## BaCuTeF [P21/m]
r2SCAN results
net spin moment: 0.0 μB per atom

## Ba2BiI [R-3m]
r2SCAN+rVV10 results
net spin moment: 0.0 μB per atom

## LaMgAl [Imma]
r2SCAN+rVV10 results
net spin moment: 0.0 μB per atom

## GaAlSnO5 [C2/m]
HSE06 results
net spin moment: 0.0 μB per atom

## CuIn3 [Cmcm]
r2SCAN results
net spin moment: 0.0 μB per atom

## YTe [P-6m2]
PBEsol results
net spin moment: 0.3 μB per atom

## Ge2SiO4(BO3) [P1]
r2SCAN+rVV10 results
net spin moment: 0.0 μB per atom

## Mg2Zn2Si5P7 [P2]
r2SCAN results
net spin moment: 0.0 μB per atom

## YBe2Si2 [P-3m1]
r2SCAN results
net spin moment: 0.0 μB per atom

## MnFeN2 [P4/mmm]
r2SCAN results
remark: the magnetic order is undecided
net spin moment: 0.0 μB per atom

## sodium bismuth titanate [R3]
HSE06 results
net spin moment: 0.0 μB per atom

## LiCdBi [F-43m]
r2SCAN results
net spin moment: 0.0 μB per atom